Simulation summary

- Si (space group Fd-3m), interstitial N at the 90° Shockley partial, Burgers vector 1/6⟨112⟩, line along ⟨110⟩, glide plane (111), core structure: glide set, with the single-period reconstruction, one defect per 15.4 Å of line: r2SCAN meta-GGA d_min(N–X) in bulk, X = any neighboring atom, charge state 0 1.72 Å, Löwdin charge of N in the bulk, charge state 0 -0.94 e, Hirshfeld magnetic moment of N in the bulk in charge state 0 0.04 μB, bulk defect relaxation volume (q = 0) 4.6 Å^3
- N occupying the oxygen site in underdense a-InGaZnO4 (ρ = 5.53 g cm⁻³), at an O site originally bonded to In at 2.13 Å, In at 2.16 Å, In at 2.22 Å, In at 2.34 Å: DD-PBE0 (remark: a learned potential made the glass; not checked against measurements, and a related check on crystals missed; a single hole may be bound too weakly; one site in one model) effective Hubbard correlation energy U of the defect 0.01 eV
- a regular Al-Sn bond near the interface of amorphous Al2O3 on SnO(001), 0.7 Å into the SnO from interface 1, total charge 0, reaction: Al-Sn + H2O → Al-OH + H-Sn: r2SCAN+rVV10 + transition-state theory with a kT/h prefactor (remark: one path at one site in one model; an end point may not be fully relaxed; not checked against measurements) common logarithm of the zero-point-corrected back-reaction rate in s⁻¹ at 125 °C -5.3, common logarithm of the zero-point-corrected back-reaction rate in s⁻¹ at 400 °C 2.3
- wurtzite zinc oxide, Au(Zn), charge +1, atom: O with 3 Zn at 2.00 to 2.08 Å and 1 Au at 2.06 Å, 2.1 Å from the defect: r2SCAN meta-GGA net Bader charge on O in the ground state -1.10 e, change in O Bader charge relative to the perfect crystal 0.17 e
- a parallel bilayer of MoS2 sliding from AbA BcB to AbA CaC stacking, at -2% biaxial strain, sites lettered from the bottom, anions in capitals: optB86b-vdW (remark: not checked against measurements; sensitive to the choice of valence shells) γDW (shear, Frenkel-Kontorova) 0.973 eV/nm, tensile domain wall energy (Frenkel-Kontorova model) 1.565 eV/nm, tensile DW width (FK model) 6.88 nm
- GeSi3 (space group P-4m2), Nb(Ge), an ordered alloy: G0W0@r2SCAN + r2SCAN relaxation energies (remark: less sure for a partly filled d or f shell; a charge may not be stable; not converged with the cell's size; not checked against measurements) (0/+) level relative to the valence band maximum 0.36 eV
- gas-phase reaction SeH(NEt2) → Se + HNEt2: r2SCAN-D4//PBE0-D3(BJ) (remark: not checked against measurements; the saddle lies below the separated products; the products need a change of spin) ΔH‡ (298 K), one step 123.8 kJ/mol
- bare TiN(100), reaction Mo(MeCp)(CO)2(NO) → Mo(MeCp)(CO)2(NO)* (between the inhibitors; Mo(MeCp)(CO)2(NO) = dicarbonyl(methylcyclopentadienyl)(nitrosyl)molybdenum) at a full inhibitor layer of bis(dimethylamino)dimethylsilane (bound by SiMe2(NMe2)2 → SiC4H12N* + C2H6N*; 1.1 per nm²), 1.78 nm² cell: rev-vdW-DF2//r2SCAN+rVV10 (remark: not checked against measurements; its electronic state is in doubt; the top may be a constrained point on the way into the layer) transition-state energy referenced to the reactants at infinite separation -0.02 eV, ETS − EIS, with the adsorbed state as initial state (IS) 0.95 eV
- thermal ALD of Ni2Si on Ni-terminated δ-Ni2Si(100) (axes b < a < c) from Ni(Me-amd)2, then SiCl4, then H2, doses: 10 Pa for 2 s then 100 Pa for 10 s then 100 Pa for 10 s, with 5 s purges, Me-amd: N,N'-dimethylacetamidinate: a mean-field microkinetic model on optB88-vdW//rev-vdW-DF2 (worse than guessing on published processes) (remark: this model missed its lab check; growth from the precursor alone may be false; the precursor already loosens a ligand as it lands; the model has no sink for the precursor's carbon, so any that stays limits growth; unlimited, CVD-like growth from an endless supply of gas, off the film's composition, with solid C favoured) net number of Ni atoms deposited per unit area per cycle at 100 °C 500 atoms/nm², net number of Si atoms deposited per unit area per cycle at 100 °C 0.011 atoms/nm², net number of Ni atoms deposited per unit area per cycle at 200 °C 76000 atoms/nm², net number of Si atoms deposited per unit area per cycle at 200 °C 0.64 atoms/nm², net number of Ni atoms deposited per unit area per cycle at 300 °C 140000 atoms/nm², net number of Si atoms deposited per unit area per cycle at 300 °C 1.6 atoms/nm²
- amorphous InGaO_x (In/Ga = 1/5), Ga atom (bonded to 4 O; 2.64 Å from the defect) at an O vacancy holding two H (charge +2; as one H on metal and a hydroxyl; the missing O was bonded to 3 Ga; nearest metals Ga at 2.0 Å, Ga at 2.2 Å, Ga at 2.6 Å, Ga at 3.2 Å and Ga at 3.4 Å): r2SCAN meta-GGA (remark: not checked against measurements; a learned potential made the glass; without the cell's charged background, about 0.2 eV higher per unit of positive charge; with the core hole its sign may differ) Ga 1s BE shift (initial state only) vs. mean Ga BE of the defect-free film 0.18 eV, initial-state Ga 1s core-level shift (CLS) from the same atom's binding energy in the pristine structure 0.26 eV
- breakup of the free negative ion MnOCl2⁻ into MnCl2 and O⁻ fragments: ωB97M-V//ωB97X-D3(BJ) (remark: not checked against measurements; spin-contaminated) dissociation energy at 0 K 4.32 eV
- amorphous HfO2 surface with an OH density of 6.7 nm⁻², tetrakis(dimethylamido)hafnium adsorbed on a full inhibitor layer of (dimethylamino)trimethylsilane (bound by SiMe3(NMe2) + H* → SiC3H9* + C2H7N; 2.5 per nm²), 1.19 nm² cell: transition-state theory on HSE06-D3(BJ)//r2SCAN+rVV10 (remark: not checked against measurements; one patch of a glass that a learned potential made; with estimated vibrations) Arrhenius parameter Ea of molecular desorption at 250 °C 0.95 eV, log10(k_des/s⁻¹) for molecular desorption at 150 °C 7.8, log10(k_des/s⁻¹) for molecular desorption at 250 °C 10.0, log10(k_des/s⁻¹) for molecular desorption at 350 °C 11.4
- perovskite SrTiO3 with 1 Zr for Ti in 4 formula units, (001) film at -3% biaxial strain, space group P4, pseudocubic axes a ≤ b: DFT (PBEsol) (remark: not checked against measurements; for one orientation of the dopants; the cell is polar, so this may be a frozen ferroelectric's response; omits the quantum motion that keeps real SrTiO3 non-polar; includes local shifts around the defects) P_ion (formal charges) 14.4 μC/cm2
- monoclinic ZrO2 (space group P21/c), interstitial F next to interstitial H, charge +1, spin 1/2, about C1 symmetry, nucleus: Zr with 7 O at 2.05 to 2.28 Å, 4.29 Å from the atom with the most spin: PBEsol on HSE06 geometries (remark: the isotropic part is numerically unsure by about 3 MHz; the isotropic part lacks core polarization) isotropic component of the ⁹¹Zr hyperfine tensor -9.51 MHz
- S in place of one Co atom 0.1 Å below the Co/Si-terminated CoSi(100) surface, S relaxes off the site: BEEF-vdW on rescaled rev-vdW-DF2 geometries (remark: the same calculation in rev-vdW-DF2 missed its lab check on pure metals; the clean slab may be magnetic; metastable, as the impurity lies lower away from the site) substitutional formation energy (S from H2S(g) − H2(g), Co to ferromagnetic solid Co) -0.02 eV
- COS/Rh(111), clean surface, coverage 1.01 per nm², reacted: split into CO (on Rh) and S (on Rh), 1 S-C bond opened: vdW-DF2 (remark: the same calculation in r2SCAN+rVV10 missed its lab check; other products may be lower) reactive chemisorption energy, gas-phase reference (negative = exothermic) -2.77 eV
- amorphous 10:1:1 indium-gallium-zinc oxide, O atom (bonded to 3 In; to 4 In without the defect; 2.93 Å from the defect) at an O vacancy holding one H (charge +1; as H on metal; the missing O was bonded to 3 In; nearest metals In at 2.0 Å, In at 2.3 Å, In at 2.4 Å, In at 3.1 Å and In at 3.6 Å): LAK on r2SCAN geometries (remark: such values missed their lab check; a learned potential made the glass) nuclear quadrupole coupling constant C_Q of ¹⁷O 2.56 MHz
- amorphous SiO2, reaction Si-O + CH3OH → Si-OCH3 + H-O of one molecule with one Si-O bond, at one 1.63 Å bond picked as typical, with the attacked Si bonded to 4 O, and the leaving O to 2 Si at an angle of 126° to the bond: transition-state theory on r2SCAN+rVV10 (remark: not checked against measurements; a learned potential made the glass; the highest of 2 saddles; no tunnelling or back reaction) log₁₀ A (pre-exponential factor A in s⁻¹, with zero-point correction, 900 °C) 12.7
- titanium–gold neutral-atom pair in isolation, lowest electronic state found, relative to the separate atoms: scalar-relativistic r2SCAN (remark: not checked against measurements) V(r = 0.3 Å) 9742.3 eV, V(r = 0.35 Å) 6520.3 eV, V(r = 0.4 Å) 4465.7 eV, V(r = 0.45 Å) 3141.2 eV, V(r = 0.5 Å) 2273.9 eV, V(r = 0.6 Å) 1263.9 eV
- the aqueous reaction HCl + SiF(NHSiH3)3 → SiFCl(NHSiH3)2 + SiH3(NH2), undissociated molecules at 1 mol/L in pure water, no explicit solvent: r2SCAN-D4/SMD//B3LYP-D4 (remark: checked against only a few measurements) free energy of reaction ΔGr (T = 25 °C) -25.6 kJ/mol
- gas-phase reaction RuOF → RuF + O: r2SCAN-D4//PBE0-D3(BJ) (remark: not checked against measurements; a ground state's spin is unsure; spin-orbit coupling is treated only roughly) ΔrH(298 K) 536.5 kJ/mol
- the gas-phase dissociative electron attachment e⁻ + SiH(OMe) → Si(OMe) + H⁻: PBE0-D3(BJ)//ωB97X-D3(BJ) (remark: not checked against measurements) Eth (thermochemical, 0 K) 2.43 eV
- amorphous 1:1:2 indium-gallium-zinc oxide, Ga atom (with a share of the trapped electrons; neighbours O at 1.88, 1.88 and 1.93 Å; nearest metal Ga at 2.68 Å; 1.57 Å from the defect) at an O vacancy (charge 0; the missing O was bonded to 2 Ga and 1 Zn; nearest metals Ga at 1.6 Å, Ga at 1.6 Å, Zn at 2.4 Å, Zn at 3.2 Å and Zn at 3.6 Å): HSE06 on r2SCAN geometries (remark: such values missed their lab check; a learned potential made the glass) ⁷¹Ga quadrupolar coupling constant C_Q -15.9 MHz, EFG tensor asymmetry 0.77
- reactant complex of the gas-phase reaction Ru(dmbd)(CO)2 + cyclo[NHSiH2NHSiH2] → RuH(cyclo[NSiH2NHSiH2])(dmbd)(CO)2, singlet; second reactant: a molecular model of a silazane ring of two Si; surface modeled: silicon nitride; dmbd: 2,3-dimethylbutadiene: ωB97X-D3(BJ) r(H–N) of the scissile bond 1.01 Å, Mayer bond order of the reaction's scissile H–N bond 0.94, distance between the Ru and H atoms that become bonded in the reaction 4.08 Å, ruthenium-hydrogen bond order from Mayer analysis for the bond that the reaction forms 0.00, distance between the Ru and N atoms that become bonded in the reaction 3.56 Å, ruthenium-nitrogen bond order from Mayer analysis for the bond that the reaction forms 0.00